Computed values

DFT (PBEsol) gives the band of the O-H stretch of hydrogen-bonded OH bonded to Si (one mode per cell) at the reacting site after the step O-HfCl3* + tBuOH → O-HfCl2(OtBu)* + HCl (earlier: HfCl4 binds at O-H and loses Cl as HCl) on (101)-oriented alpha-cristobalite SiO2 with 4.9 Q3 Si-OH surface sites per nm² (1.6 nm² cell) (remark: not checked against measurements; the product may have lower forms; rough, from few k-points) an IR intensity per cell summed over both in-plane directions of 1500 km/mol.
DFT (PBEsol) gives the band of the symmetric Mo-O stretch of O bonded to Mo (one mode per cell) at the reacting site after the step Si-H* + MoO2Cl2 → Si-MoO2Cl* + HCl on Si(110), with one H on each top Si atom (1.3 nm² cell) (remark: not checked against measurements; another conformer than in r2SCAN+rVV10; a dipole slope is far from the other methods'; the product may have lower forms; rough, from few k-points) an IR intensity per cell summed over both in-plane directions of 220 km/mol.